Simulation summary

HSE06 hybrid DFT run on CuSnAsS4 (Imma), neutral Sn-on-As antisite, 28-atom cell finished: calculated max. energy gap near EF = 0.521 eV, calculated HOMO-LUMO gap = 0.000 eV
DFT (PBEsol) run on Ca8BiSb5 (I-4), In substituting for Sb (site 1 of 2), 1 in 10 finished: N(E) within ~0.4 eV of EF = 0.340 states/eV per atom
MACE-MPA-0 (machine-learned potential) run on Zr3Ba2O8 (C2/m) finished: E_form = -3.4 eV atom⁻¹
r2SCAN+SOC run on PdTaTiHf(110) (P4mm), 6.8 Å film (remark: doubtful: it includes the strain energy of another functional's geometry) finished: specific surface energy = 2.2 J/m2
HSE06 hybrid DFT run on TaWSi (Pnma), neutral Ta-on-Si antisite, 24-atom cell, from the pure elements (remark: doubtful: it includes the strain energy of another functional's geometry) finished: energy of formation = 3.6 eV
DFT-LDA run on breyite (CaSiO3) (P-1), Ta_Ca (site 2 of 3), 1 in 6 finished: calculated max. energy gap near EF = 3.871 eV, calculated HOMO-LUMO gap = 0.133 eV
HSE06+D3(BJ) run on Ga4TeSe3 (Pmn21), Br substituting for Te, 1 in 4 (remark: doubtful: it includes the strain energy of another functional's geometry) finished: ΔE_sub = 0.5 eV
DFT-LDA run on L12 Cu3Pd (Pm-3m), Nb_Pd, 1 in 8 (remark: doubtful: it includes the strain energy of another functional's geometry) finished: ΔE_sub = 1.4 eV
rev-vdW-DF2 run on Au2CaBaAs2 (P-3m1), Ba_i×, 24-atom cell, from the pure elements (remark: doubtful: it includes the strain energy of another functional's geometry) finished: energy of formation = 2.5 eV
rev-vdW-DF2 run on ScPd6Ga2 (C2/m), (010) surface, 9.0 Å film finished: work function Φ = 4.6 eV
HSE06 hybrid DFT run on ZnSn2Bi (R3m) (remark: doubtful: it includes the strain energy of another functional's geometry) finished: E_form = 0.2 eV atom⁻¹
r2SCAN meta-GGA run on In6Y2La(10-10) (P6/mmm), 22.1 Å film (remark: doubtful) finished: N(E) within ~0.2 eV of EF = 0.463 states/eV per atom
r2SCAN+D3(BJ) run on Al4Sc3YN8 (Cm), V_N× (site 6 of 8), 48-atom cell, from the pure elements finished: energy of formation = 4.7 eV
DFT (PBEsol) run on Ni13Cu3 (Amm2), Co substituting for Ni (site 2 of 7), 1 in 26 finished: ΔE_sub = 0.0 eV
r2SCAN+D3(BJ) run on In4Se3S (Pm), neutral In interstitial, 32-atom cell finished: maximum change in position of a host atom = 0.330 Å
r2SCAN meta-GGA run on Ti5B2Se (I4/mcm), Se_Ti× (3-fold site), 32-atom cell finished: mean outward relaxation of the nearest neighbours around the defect = 0.197 Å, maximum change in position of a host atom = 0.273 Å
DFT (PBEsol) run on Mg2HgZnSe4 (I-42m) finished: elastic stiffness c33 = 64.31 GPa, elastic stiffness c44 = 23.72 GPa, VRH Poisson's ratio = 0.352, longitudinal wave velocity of the polycrystalline aggregate = 3.855 km/s, shear sound speed (polycrystalline) = 1.842 km/s, Debye temperature derived from elastic moduli = 208.8 K
mBEEF run on LaYCu2 (P4/mmm), neutral Y vacancy, 32-atom cell finished: N(E) within ~0.4 eV of EF = 0.773 states/eV per atom
DFT (PBEsol) run on Sc3MgO (Pm-3m), V_O×, 40-atom cell finished: N(E) within ~0.4 eV of EF = 0.836 states/eV per atom
HSE06 hybrid DFT run on AlCuPtY3Mg3 (P3), Al_Mg×, 27-atom cell, from the pure elements (remark: doubtful: it includes the strain energy of another functional's geometry) finished: energy of formation = -0.7 eV
r2SCAN meta-GGA run on PtSnO4(100) (Cmmm), 16.3 Å film finished: calculated electronic band gap = 0.0 eV
DFT (PBEsol) run on InSb(101) (P42/mnm), 12.0 Å film finished: electron affinity (EA) = 4.1 eV [measured: InSb (phase not stated): electron affinity = 4.59 eV (77 K)]
r2SCAN meta-GGA run on Hf2PSe (R3m) finished: cell volume per atom = 19 Å3/atom
DFT (PBEsol) run on RuCr4(100) (I4/m), 12.8 Å film finished: specific surface energy = 3.3 J/m2